Simulation summary

* Ca6Sb2PS in P21/c, #14: r2SCAN+rVV10 Ca 3d contribution to N(EF) in states per eV per Ca atom 0.24, Sb 5s contribution to N(EF) in states per eV per Sb atom 0.009, Sb 5p contribution to N(EF) in states per eV per Sb atom 0.059, P 3p contribution to N(EF) in states per eV per P atom 0.024, S 3p contribution to N(EF) in states per eV per S atom 0.012
* Mg3Ru3Ga2B in P-62m, #189: r²SCAN Ru 4d contribution to N(EF) in states per eV per Ru atom 1.09, Ga 4s contribution to N(EF) in states per eV per Ga atom 0.025, Ga 4p contribution to N(EF) in states per eV per Ga atom 0.24, B 2p contribution to N(EF) in states per eV per B atom 0.15
* fluorite-type DyH2: r²SCAN Dy 5d contribution to N(EF) in states per eV per Dy atom 0.58, H 1s contribution to N(EF) in states per eV per H atom 0.005
* Ca2Ag3Al4Sn in P-4m2, #115: r²SCAN Ca 3d contribution to N(EF) in states per eV per Ca atom 0.36, Ag 4d contribution to N(EF) in states per eV per Ag atom 0.061, Al 3p contribution to N(EF) in states per eV per Al atom 0.47, Sn 5s contribution to N(EF) in states per eV per Sn atom 0.038, Sn 5p contribution to N(EF) in states per eV per Sn atom 0.23
* Ca6Ga2NF in Fm-3m, #225: r²SCAN Ca 3d contribution to N(EF) in states per eV per Ca atom 0.51, Ga 4s contribution to N(EF) in states per eV per Ga atom 0.014, Ga 4p contribution to N(EF) in states per eV per Ga atom 1.62, N 2p contribution to N(EF) in states per eV per N atom 0.017, F 2p contribution to N(EF) in states per eV per F atom 0.007
* La3ZrAl8 in R3m, #160: r²SCAN La 5d contribution to N(EF) in states per eV per La atom 0.69, La 4f contribution to N(EF) in states per eV per La atom 0.072, Zr 4d contribution to N(EF) in states per eV per Zr atom 1.17, Al 3p contribution to N(EF) in states per eV per Al atom 0.24
* Sr2InN in Cmcm, #63: r2SCAN+rVV10 Sr 4d contribution to N(EF) in states per eV per Sr atom 0.18, In 5s contribution to N(EF) in states per eV per In atom 0.027, In 5p contribution to N(EF) in states per eV per In atom 0.77, N 2p contribution to N(EF) in states per eV per N atom 0.23
* Y4RuGe8 in Pmm2, #25: r²SCAN Y 4d contribution to N(EF) in states per eV per Y atom 0.50, Ru 4d contribution to N(EF) in states per eV per Ru atom 1.29, Ge 4s contribution to N(EF) in states per eV per Ge atom 0.024, Ge 4p contribution to N(EF) in states per eV per Ge atom 0.34
* BaGe2 in P-3m1, #164: r²SCAN Ba 5d contribution to N(EF) in states per eV per Ba atom 0.11, Ge 4s contribution to N(EF) in states per eV per Ge atom 0.019, Ge 4p contribution to N(EF) in states per eV per Ge atom 0.061
* CeNiScSe3 in Cmcm: r²SCAN Ce 5d contribution to N(EF) in states per eV per Ce atom 0.028, Ce 4f contribution to N(EF) in states per eV per Ce atom 0.029, Ni 3d contribution to N(EF) in states per eV per Ni atom 0.047, Sc 3d contribution to N(EF) in states per eV per Sc atom 0.052, Se 4p contribution to N(EF) in states per eV per Se atom 0.006
* Pd7Bi2SbAs2 in I4/mmm, #139: r²SCAN Pd 4d contribution to N(EF) in states per eV per Pd atom 0.31, Bi 6s contribution to N(EF) in states per eV per Bi atom 0.033, Bi 6p contribution to N(EF) in states per eV per Bi atom 0.48, Sb 5s contribution to N(EF) in states per eV per Sb atom 0.081, Sb 5p contribution to N(EF) in states per eV per Sb atom 0.53, As 4s contribution to N(EF) in states per eV per As atom 0.033
* La2NiSn2 in C2/m: r²SCAN La 5d contribution to N(EF) in states per eV per La atom 0.82, La 4f contribution to N(EF) in states per eV per La atom 0.052, Ni 3d contribution to N(EF) in states per eV per Ni atom 0.44, Sn 5s contribution to N(EF) in states per eV per Sn atom 0.012, Sn 5p contribution to N(EF) in states per eV per Sn atom 0.23